Simulation summary

Si dangling bond with three N back-bonds plus an added H atom near the interface between Si3N4 and the polar faces of GaN, depth 5.1 Å in a-Si3N4 from interface 2 with the N face (000-1) of GaN | r2SCAN meta-GGA (remark: one site in one model; shallow levels aren't counted; a lower structure may be missing; a form with H as a separate proton is probably lower) | stable charge across the gap of GaN 0.00 e
bare MgO(100) surface, surface Mg atom (bonded to 3 O, and to C of the adsorbate; 0.5 Å above the adsorbate-free surface's top heavy atom) beside the adsorbed product of the step AlMe3 → AlMe2* + Me*, at a coverage of 0.71/nm² | r²SCAN on r²SCAN+rVV10 geometries (remark: the product may have lower forms) | Bader charge of Mg (ground state) 1.66 e | Bader charge of Mg (with the core hole, counting its charge) 2.15 e
reaction Ir(acac)3(g) + 5/4 CH3OH(g) → Ir(s) + 4 CH3CHO(g) + 5/2 C2H4(g) + 13/4 CO(g), acac: acetylacetonate | optB88-vdW//rev-vdW-DF2 (remark: this method missed its lab check, putting depositions too far uphill) | electronic reaction energy 6.18 eV | reaction free energy with each gas at 1 bar (200 °C) -0.66 eV | reaction free energy with each gas at 1 bar (300 °C) -1.92 eV | reaction free energy with each gas at 1 bar (400 °C) -3.17 eV
the reaction CH3OH* → CH2OH* + H* on Rh(211) precovered with 9.4 CO per nm², 1.07 nm² cell | r²SCAN+rVV10//rev-vdW-DF2 (remark: not checked against measurements; the slab's lower magnetic state isn't used) | reaction energy (each species adsorbed separately) 0.60 eV
cubic BAs, iron dopant on a boron site (Fe_B), electrically neutral, paramagnetic with 1 unpaired e⁻ | PBEsol (partly with r²SCAN force constants) + T-matrix (remark: not checked against measurements; leaves out scattering by the defect's spin or reorientation; rough, as its spin state depends on the k-points) | lowest resonant phonon-scattering frequency (sharp or broad, from the scattering phase shifts) 1.8 THz
reaction HfH(cyclo[CCHCHCHCH])Cp(NH)Cl* → HfH(cyclo[CCHCHCHCH])Cp(NH)* + Cl* on Hf/N-terminated HfN(100) | optB88-vdW//rev-vdW-DF2 (remark: this method puts whole depositions too far uphill) | reaction energy (each species adsorbed separately) -0.10 eV
Mo(110) (clean), band of the C-H stretch of CH bonded to two C and two Mo (the higher in wavenumber of 2 such; one mode per cell) at the reacting site after the step C5H5* → C5H4* + H* (earlier: Cp is adsorbed alone), cell area 1.1 nm² | DFT (PBEsol) (remark: the product may have lower forms) | mean length of the stretching bonds 1.124 Å
amorphous Ga-Zn oxide (Ga:Zn = 1:2), Zn atom (bonded to 4 O; 3.97 Å from the defect) at an O vacancy (charge 0; the missing O was bonded to 1 Ga and 2 Zn; nearest metals Zn at 1.6 Å, Zn at 1.6 Å, Ga at 1.6 Å, Zn at 3.3 Å and Zn at 3.4 Å) | r2SCAN meta-GGA (remark: not checked against measurements; a learned potential made the glass; with the core hole its sign may differ) | initial-state Zn 1s binding-energy shift (relative to its element's mean in the defect-free film) 0.25 eV | initial-state Zn 1s binding-energy shift (relative to the same atom without the defect) 0.42 eV
siloxane-reconstructed bare α-quartz SiO2(0001) after addition of HCl at 3.5 nm⁻², recoil ejection of OH from the surface, COM kick to OH along the outward normal, E_recoil = 6.983 eV, 1 O-Si bond to slab, group's O at depth 0.72 Å from topmost atom, A_cell = 1.44 nm², T = 0 K, one run | r²SCAN molecular dynamics | gain in potential energy (at 6.38 fs) 1.96 eV | gain in potential energy (at 14.39 fs) 4.01 eV | gain in potential energy (at 24.89 fs) 5.36 eV | gain in potential energy (at 41.39 fs) 5.91 eV | gain in potential energy (at 62.39 fs) 6.28 eV
gas-phase ligand exchange Si(CH3)3(N(CH3)2) + PH3 → CH3N(CH3)Si(CH3)2PH2 + CH4 | ωB97X-D3(BJ) | Si-C distance (reacting bond in the first reactant) 1.87 Å | Si-C Mayer bond order (reacting bond in the first reactant) 1.13 | Hirshfeld charge on the Si in the first reactant 0.41 e | H-P distance (reacting bond in the second reactant) 1.42 Å | H-P Mayer bond order (reacting bond in the second reactant) 0.98
(111) face of silicon with one OH grafted onto each outermost silicon atom, band of the symmetric Mo-O stretch of O bonded to Mo (one mode per cell) at the reacting site after the step O-H* + MoO2Cl2 → O-MoO2Cl* + HCl, cell area 1.2 nm² | rev-vdW-DF2 (remark: an idealized termination; the product may have lower forms) | mean length of the stretching bonds 1.711 Å
monoclinic Ga1 In1 O4 Zn1 (#10), interstitial nitrogen atom (N_i), Ga and Zn ordered in rows, charge 0, spin 1/2, about Cs symmetry, nucleus: In with 6 O at 2.11 to 2.26 Å, 2.93 Å from the atom with the most spin, mean of 2 alike | PBEsol on HSE06 geometries | quadrupole coupling eQVzz/h of ¹¹⁵In 184 MHz | net spin on the atom (in its Voronoi cell) 0.012 electrons